Simulation summary

1. ordered HgSe0.75Te0.25 (space group P3m1, #156), bismuth incorporated on the mercury sublattice (BiHg) (site 1 of 4), 1 in 16: PET-OMat-S (machine-learned potential) substitution energy 0.3 eV
2. boron arsenide (space group P6_3/mmc, #194), two-dimensional structure, 2 layers: PBE electron affinity 4.6 eV
3. nickeline (NiAs) (space group P63/mmc), (11-20) surface, 7.2 Å film: PET-OMAD-S (machine-learned potential) surface energy 1.1 J/m²
4. NiFe4(001) surface (space group I4/mmm, #139), 7.1 Å film: PBE work function 3.8 eV
5. Pd3Ni (space group Pm-3m, #221): MEAM (force field) transverse speed of sound in a polycrystal 2.240 km/s, elastic Debye temperature 311.9 K
6. W2MoS6 (space group Cm, #8), two-dimensional structure, 1 layer: PBE+D3(BJ) ionization potential 5.7 eV
7. cuprite-type silver oxide: PBEsol energy of formation -0.1 eV per atom [lab value: formation enthalpy -30.6 kJ/mol (298 K)]
8. columbite-type tin dioxide(001) surface, 7.9 Å film: PBEsol electron affinity 6.6 eV [lab value: SnO2 (P42/mnm): electron affinity 4.45 eV]